Simulation summary

As measured, MgSiO3 (Pbcn) has a size of the birefringence of 0.01 (protoenstatite, at 589 nm). As measured, MgSiO3 (clinoenstatite) has a refractive index of 1.654 (at 589 nm, single listed index). According to r2SCAN0, of the electrons alone, at long wavelengths, protoenstatite (MgSiO$_3$) has a birefringence Δn of 0.003 and an index of refraction (n) of 1.600.